Simulation summary

O8 Pd4 Sr1 in R$\bar{3}$m; CHGNet 0.3.0 (machine-learned potential); single-crystal elastic constant C11: 166.1 GPa; single-crystal elastic constant C12: 79.23 GPa; single-crystal elastic constant C13: 36.79 GPa; single-crystal elastic constant C33: 64.28 GPa; single-crystal elastic constant C44: -1.88 GPa
Sc2Ni9Ga in P4/mmm; GGA-PBEsol; lattice parameter a: 3.633 angstrom; c: 10.71 angstrom; density: 8.080 g cm⁻³; average distance from each atom to its closest neighbor: 2.517 angstrom
Nb1 Pt2 S3 Se3 in Cm; rev-vdW-DF2; average of the 6 shortest interatomic distances from the Nb site: 2.546 angstrom
IrS2 in Pa-3; LDA; VRH Poisson's ratio: 0.283; aggregate compressional wave velocity V$_P$: 5.933 km/s; shear sound speed (polycrystalline): 3.262 km/s; Debye temperature from elastic constants: 438.5 K